At the DD-RSH-CAM level, Sb_In in cubic indium(III) phosphide (No. 216) shows a closest antimony–phosphorus distance, charge state +1 of 2.56 Å, an off-center displacement of Sb (charge state +1) of 0.09 Å, a closest antimony–phosphorus distance, charge state 0 of 2.59 Å and an off-center displacement of Sb (charge state 0) of 0.42 Å.